Calculated properties

| crystal | space group | case | theory | remark | result |
|---|---|---|---|---|---|
| gaseous SiH3(NHtBu) | - | name: (tert-butylamino)silane | binary-encounter-Bethe (BEB) theory on G0W0 levels//ωB97X-D3(BJ) | this method missed its lab check | peak total electron-impact ionization cross section 18.5 Å² |
| baddeleyite-type HfO2 | - | defect pair of Ba at the Hf position and W at the Hf position, charge -1, spin 1/2, about C1 symmetry, nucleus: Ba with 8 O at 2.36 to 3.36 Å, part of the defect, 3.69 Å from the atom with the most spin | DD-PBE0 on HSE06 geometries | - | quadrupole coupling eQVzz/h of ¹³⁷Ba 112 MHz; net spin on the atom (in its Voronoi cell) -0.001 electrons |
| a shorted capacitor of polar (Pca21) HfO2 (111) between Ru(0001) electrodes | - | 6 cation planes thick, hcp Ru strained to fit the film, abrupt single-domain model, polarization counted from cubic fluorite, with 1/2 O removed and 1/2 F added for each outermost cation at its top interface, polarized toward the top interface | RPBE on r²SCAN+rVV10 geometries | the same calculation in HSE06 missed its lab check | electron barrier (interface that the polarization points away from) 1.92 eV; electron barrier (interface that the polarization points toward) 2.04 eV; hole barrier (interface that the polarization points away from) 2.60 eV; hole barrier (interface that the polarization points toward) 2.48 eV |
| H-saturated Si(100)-2×1 (two H per dimer, one on each Si) | - | reaction Si-H* + SiH3Me → Si-SiH2Me* + H2 (ligand exchange on a hydrogen-ended surface), cell area 1.18 nm² | transition-state theory on RPBE//r²SCAN+rVV10 | not checked against measurements; a lower path may exist | log10 of the rate of crossing the barrier in s⁻¹ (from the gas at 1 Torr, per free site, 100 °C) -35.7; log10 of the rate of crossing the barrier in s⁻¹ (from the gas at 1 Torr, per free site, 200 °C) -27.6; log10 of the rate of crossing the barrier in s⁻¹ (from the gas at 1 Torr, per free site, 300 °C) -22.4; log10 of the rate of crossing the barrier in s⁻¹ (from the gas at 1 Torr, per free site, 400 °C) -18.7 |
| β-Ga2O3 | C2/m | Re at the Ga position, Ga site in a shell of 6 O, mean radius 2.00 Å, charge states +2 and +1 with net moments of 2 μB and 3 μB respectively | HISS | such values missed their lab check | relaxation energy (charge +2, from the geometry of charge +1) 1.07 eV; Huang Rhys factor (charge +2, from the geometry of charge +1) 20; effective phonon energy (charge +2, along the +2/+1 configuration coordinate) 48 meV; relaxation energy (charge +1, from the geometry of charge +2) 1.11 eV; Huang Rhys factor (charge +1, from the geometry of charge +2) 21; effective phonon energy (charge +1, along the +2/+1 configuration coordinate) 48 meV |
| hafnium sulfide HfS2 | P-3m1 | 1T phase, slip plane (0001), shear direction [1-100], remaining stresses relaxed to zero | optB88-vdW | not checked against measurements; the indices depend on the axes' setting, which may be turned 180° about c from the usual one | engineering shear strain at the peak stress 8.8 % |
| Si0.5Ge0.5(100)-(2×1) slab with every dimer atom bonded to a single Cl | - | etch step H(g) → H (on its neighbour Si), with the surface's Si-Si parted (the first reaction of H• near the Si-Si back bond of (*Ge)(*GeCl)(*Si)SiCl), 1.22 nm² supercell | transition-state theory on rev-vdW-DF2//r²SCAN+rVV10 | r2SCAN+rVV10 missed its lab check on barriers; a lower path may exist; another bond may react more easily; one random arrangement of the alloy; semilocal DFT tends to lower or remove radicals' barriers; the saddle may be that of another motion | log10 of the rate of crossing the barrier in s⁻¹ (from the gas at 1 Torr, per free site, 25 °C) 5.5; log10 of the rate of crossing the barrier in s⁻¹ (from the gas at 1 Torr, per free site, 250 °C) 5.4; log10 of the rate of crossing the barrier in s⁻¹ (from the gas at 1 Torr, per free site, 600 °C) 5.4 |
| β-Si3N4(0001) functionalized with 6.0 NH2 and 6.0 NH per square nanometer | - | reaction N-Ta(NtBu)(NEt2)2* + NH3 + NH3 → N-Ta(NtBu)(NH2)(NEt2)* + HNEt2 + NH3 (co-reactant's ligand exchange; following N-H* + Ta(NtBu)(NEt2)3 → N-Ta(NtBu)(NEt2)2* + HNEt2; the grafted Ta is bonded to one NH of the surface), cell area 1.50 nm² | transition-state theory on HSE06-D3(BJ)//r²SCAN+rVV10 | r2SCAN+rVV10 missed its lab check on barriers | log10 of the rate constant of crossing the barrier in s⁻¹ (from the adsorbed state, 100 °C) -6.1; log10 of the rate constant of crossing the barrier in s⁻¹ (from the adsorbed state, 200 °C) -2.8; log10 of the rate constant of crossing the barrier in s⁻¹ (from the adsorbed state, 300 °C) -0.7; log10 of the rate constant of crossing the barrier in s⁻¹ (from the adsorbed state, 400 °C) 0.8 |
| a bilayer of GaSe-type Ga2SSe (Se-Ga-Ga-S from the bottom) on GaS in AbbA CbbC stacking | - | sites lettered from the bottom, anions in capitals, strained to a common lattice | DFT-LDA | not checked against measurements | energy relative to AbbA BaaB stacking 4.74 meV per unit cell; interlayer spacing between the facing atomic planes 3.087 Å; electrostatic potential step (vacuum above minus below) -193.7 mV; interlayer shear mode of rigid layers 14.8 cm-1; interlayer breathing mode of rigid layers 26.0 cm-1 |
| bare AlN(10-10) | - | ordered monolayer of the alcohol C12H26O (R-OH → RO* + H*, R = dodecyl, H* on a surface anion), 2.59 molecules per nm², 2 per cell | rev-vdW-DF2 | this kind of calculation missed its lab check | monolayer thickness (from the uncoated surface's top atom to the molecules', not counting H) 8.4 Å |
| amorphous Ta2O5 | - | reaction Ta-O + CH3OH → Ta-OCH3 + H-O of one molecule with one Ta-O bond, at one 1.9 Å bond picked for a low transition state, with the attacked Ta bonded to 6 O, and the leaving O to 2 Ta at an angle of 130° to the bond, with the molecule beside it, before it reacts | r²SCAN+rVV10 | a learned potential made the glass; other bonds change too | distance from the attacked Ta to the leaving O 1.90 Å; distance from the attacked Ta to the molecule's O 2.41 Å; distance from the molecule's O to the transferred H 1.00 Å; distance from the leaving O to the transferred H 3.30 Å |
| Ge(110), with one H on each top Ge atom | - | etch step (*Ge)(*GeH)2Ge• + NF3(g) → (*Ge)(*GeH)2GeF + NF2(g) (the dangling bond taking F from NF3), 1.36 nm² cell | r²SCAN+rVV10 | - | change in the cell's outward dipole (at the transition state, from the surface before the step) -0.02 e Å; Hirshfeld charge of the reacting Ge atom (at the transition state) 0.04 e; Hirshfeld charge of the reacting N atom (at the transition state) 0.21 e; Hirshfeld charge of the reacting F atom (at the transition state) -0.13 e; change in the cell's outward dipole (after the step, with any gaseous product gone, from the surface before the step) -0.14 e Å |
| alpha-quartz SiO2 | P3221 | Zr on Si's site next to interstitial O, net spin 0 μB at charge 0 and 1 μB at charge -1 | DFT (r2SCAN) | a lower electronic state was found; such barriers missed their lab check, and real ones can be far lower | classical capture barrier from the configuration-coordinate curves (hole capture at charge -1) 0.09 eV |
| RuCl2(CO)3* → RuCl(CO)3* + Cl* step on CsCl-type RuSi(110) with Ru/Si termination and a N(CH3)2 precoverage of 3.1 nm⁻² | - | supercell area of 0.97 nm² | harmonic transition-state theory on rev-vdW-DF2 | this method missed its lab check on clean surfaces' barriers; the surface itself rearranges; the barrier may be too high, as the path starts above the reactants' lowest state; may be too fast, as any rise to the separated fragments isn't counted | log10 of the forward rate constant in s⁻¹ (200 °C) -0.5; log10 of the forward rate constant in s⁻¹ (300 °C) 1.8; log10 of the forward rate constant in s⁻¹ (400 °C) 3.4 |
| gaseous SeCl(NH2) | - | name: amidochloroselenium | G0W0@ωB97X-D3(BJ)//ωB97X-D3(BJ) | - | binding energy of occupied level 7 (counted from the highest, with levels of like energy grouped) 17.9 eV |
| reaction TaCp2* + H* → Ta(Cp)* + CpH* on N-terminated ε-TaN(10-11) | - | - | rev-vdW-DF2 | this method puts whole depositions too far uphill | reaction energy (each species adsorbed separately) 0.49 eV |
| missing O atom with 2 H atoms added, near the boundary of amorphous Hf0.5Zr0.5O2 on amorphous SiO2 | - | distance from interface 1 into the amorphous Hf0.5Zr0.5O2: 1.2 Å | hybrid DFT (HSE06) | one site in one model; a nearby site is lower; a lower state of another sort isn't counted; a lower structure may be missing; not checked against measurements | passivation reaction energy (negative if exothermic) exchanging atoms with H2 molecules (Fermi level at mid-gap of amorphous Hf0.5Zr0.5O2) -0.35 eV |
| amorphous indium gallium oxide with an atomic In:Ga ratio of 1:1 | - | O atom (bonded to 2 In and 1 Ga; 3.33 Å from the defect) at an O vacancy (charge +2; the missing O was bonded to 1 In and 2 Ga; nearest metals Ga at 1.7 Å, Ga at 1.8 Å, In at 2.1 Å, Ga at 2.9 Å and Ga at 3.2 Å) | DFT (r2SCAN) | such values missed their lab check; a learned potential made the glass; includes a lasting rearrangement of the glass | quadrupole coupling C_Q of ¹⁷O 4.77 MHz; field-gradient asymmetry η 0.44 |
| Co | Fm-3m | tensile loading in the [100] direction, uniaxial stress state | DFT (PBEsol) | - | transverse strain (along [010], at 1% tensile strain) -0.4 %; transverse strain (along [010], at 2.5% tensile strain) -0.9 %; transverse strain (along [010], at 5% tensile strain) -1.6 %; transverse strain (along [010], at 7.5% tensile strain) -2.3 %; transverse strain (along [010], at 10% tensile strain) -2.9 %; transverse strain (along [010], at 12.5% tensile strain) -3.4 % |
| Mo_W substitutional defect at the (103) symmetric [010]-tilt grain boundary in C11b WSi2 | - | one segregated atom for every 1.00 nm² of boundary | DFT (PBEsol) | not checked against measurements | Rice-Wang change in the work of separation per solute atom (negative if embrittling) (solute at its most stable site on either fracture surface) -0.17 eV |
| zinc-blende SiC | - | vanadium at the Si position, 3C polytype, charge -1, spin 1, about Td symmetry, nucleus: C with 3 Si at 1.85 Å and 1 V at 2.02 Å, 2.02 Å from the atom with the most spin, mean of 4 alike | hybrid DFT (HSE06) | - | isotropic ¹³C hyperfine coupling a -13.4 MHz; axial ¹³C hyperfine coupling b (A∥ = a + 2b) 0.51 MHz; net spin on the atom (in its Voronoi cell) -0.001 electrons; net s spin on the atom (in its PAW sphere) -0.004 electrons; net p spin on the atom (in its PAW sphere) -0.021 electrons |
| H adsorbed on clean ZrN(100), coverage 4.8 nm⁻² | - | reaction H(g) → H(surface), 0.84 nm² supercell | RPBE//r²SCAN+rVV10 | not checked against measurements; a rebuilt layer, which a real surface needn't reach | mean reaction energy (from zero up to this coverage) -2.17 eV |
| gaseous AlMe2(NiPr2) | - | name: (diisopropylamido)dimethylaluminium | G0W0@ωB97X-D3(BJ)//ωB97X-D3(BJ) | not checked against measurements | binding energy of occupied level 20 (counted from the highest, with levels of like energy grouped) 24.8 eV; binding energy of occupied level 21 (counted from the highest, with levels of like energy grouped) 27.3 eV |
| gaseous ZnEt(nPr) | - | name: ethyl(propyl)zinc | binary-encounter-Bethe (BEB) theory on G0W0 levels//ωB97X-D3(BJ) | not checked against measurements | electron-impact ionization rate coefficient (Maxwellian electrons, kT = 2 eV) 4.9e-16 m³/s; electron-impact ionization rate coefficient (Maxwellian electrons, kT = 3 eV) 3.8e-15 m³/s; electron-impact ionization rate coefficient (Maxwellian electrons, kT = 5 eV) 2.4e-14 m³/s; electron-impact ionization rate coefficient (Maxwellian electrons, kT = 10 eV) 1.3e-13 m³/s |